Calculated properties

With r²SCAN with half a core hole, we obtain for an O atom (neighbours Zn at 1.91 Å (which has 3 O), Zn at 1.93 Å (4 O), Zn at 2.02 Å (4 O), Zn at 2.03 Å (4 O)) in amorphous ternary oxide containing indium and zinc in a mole ratio of 1 to 5 (quenched sample no. 4, free of defects, convolved with a 1 eV broadening function, energies calibrated on the observed peak of ZnO) (remark: not checked against measurements; a learned potential made the glass) a peak cross-section of the O K-edge absorption (1st of 2 peaks) of 0.90 Mb and a peak cross-section of the O K-edge absorption (2nd of 2 peaks) of 1.07 Mb.